- La2IrPdGe4 [Amm2, no. 38]: r²SCAN reflectance at 450 nm 42 %, reflectance at 550 nm 45 %, reflectance at 633 nm 48 %, reflectance at 650 nm 49 %
- Ba3Pb5 [Cmcm, no. 63]: r²SCAN reflectance at 450 nm 53 %, reflectance at 550 nm 55 %, reflectance at 633 nm 55 %, reflectance at 650 nm 55 %
- LaScZn4 [P6/mmm]: r²SCAN reflectance at 450 nm 55 %, reflectance at 550 nm 50 %, reflectance at 633 nm 50 %, reflectance at 650 nm 51 %
- MgNiSn3 [Cmmm, no. 65]: r²SCAN reflectance at 450 nm 57 %, reflectance at 550 nm 60 %, reflectance at 633 nm 60 %, reflectance at 650 nm 61 %
- MgAl [I41/a, no. 88]: r²SCAN reflectance at 450 nm 81 %, reflectance at 550 nm 80 %, reflectance at 633 nm 78 %, reflectance at 650 nm 78 %
- PtSbS [Pca21]: r²SCAN reflectance at 450 nm 41 %, reflectance at 550 nm 44 %, reflectance at 633 nm 49 %, reflectance at 650 nm 49 %
- Ti5Ga4 [P63/mcm]: r²SCAN reflectance at 450 nm 48 %, reflectance at 550 nm 49 %, reflectance at 633 nm 52 %, reflectance at 650 nm 53 %
- In2Se [Cmcm, no. 63]: r2SCAN+rVV10 reflectance at 450 nm 52 %, reflectance at 550 nm 55 %, reflectance at 633 nm 53 %, reflectance at 650 nm 53 %
- TaV2Mo6 [P-1, no. 2]: r²SCAN reflectance at 450 nm 57 %, reflectance at 550 nm 59 %, reflectance at 633 nm 61 %, reflectance at 650 nm 61 %
- Mg2AuGa [Fm-3m]: r²SCAN reflectance at 450 nm 88 %, reflectance at 550 nm 91 %, reflectance at 633 nm 91 %, reflectance at 650 nm 92 %
- Pd3Cu2Au8 [P2/m, no. 10]: r²SCAN reflectance at 450 nm 52 %, reflectance at 550 nm 59 %, reflectance at 633 nm 62 %, reflectance at 650 nm 63 %
- MgMnO4 [C2221, no. 20]: r2SCAN+U reflectance at 450 nm 17 %, reflectance at 550 nm 20 %, reflectance at 633 nm 21 %, reflectance at 650 nm 20 %
- Ru3Al2Ge [Cmmm]: r²SCAN reflectance at 450 nm 41 %, reflectance at 550 nm 31 %, reflectance at 633 nm 23 %, reflectance at 650 nm 23 %
- HfTaB3 [Cmcm, no. 63]: r²SCAN reflectance at 450 nm 48 %, reflectance at 550 nm 51 %, reflectance at 633 nm 53 %, reflectance at 650 nm 53 %
- CuTi4N3 [P63/mmc, no. 194]: r²SCAN reflectance at 450 nm 54 %, reflectance at 550 nm 61 %, reflectance at 633 nm 63 %, reflectance at 650 nm 60 %
- ordered LaSe0.2S0.8 [Immm, no. 71]: r2SCAN+rVV10 reflectance at 450 nm 25 %, reflectance at 550 nm 23 %, reflectance at 633 nm 61 %, reflectance at 650 nm 65 %
- Hf2Ni2Ag [P4/mbm, no. 127]: r²SCAN reflectance at 450 nm 46 %, reflectance at 550 nm 49 %, reflectance at 633 nm 52 %, reflectance at 650 nm 52 %
- LiSmCu2P2 [P-3m1, no. 164]: r²SCAN reflectance at 450 nm 42 %, reflectance at 550 nm 41 %, reflectance at 633 nm 43 %, reflectance at 650 nm 43 %
- Mg3Sn5 [Cmmm, no. 65]: r²SCAN reflectance at 450 nm 80 %, reflectance at 550 nm 79 %, reflectance at 633 nm 82 %, reflectance at 650 nm 83 %
- Ca4ScHf3As8 [R-3m, no. 166]: r²SCAN reflectance at 450 nm 31 %, reflectance at 550 nm 43 %, reflectance at 633 nm 42 %, reflectance at 650 nm 42 %
- Cs2NaCdF6 [Fm-3m, no. 225]: r²SCAN reflectance at 450 nm 0.0 %, reflectance at 550 nm 25 %, reflectance at 633 nm 25 %, reflectance at 650 nm 23 %
- YGa2Al [Cmcm, no. 63]: r²SCAN reflectance at 450 nm 60 %, reflectance at 550 nm 60 %, reflectance at 633 nm 62 %, reflectance at 650 nm 62 %
- NbW5 [Cmmm, no. 65]: r²SCAN reflectance at 450 nm 52 %, reflectance at 550 nm 55 %, reflectance at 633 nm 59 %, reflectance at 650 nm 60 %
- LaCoBN [P4/nmm, no. 129]: r²SCAN reflectance at 450 nm 39 %, reflectance at 550 nm 46 %, reflectance at 633 nm 44 %, reflectance at 650 nm 44 %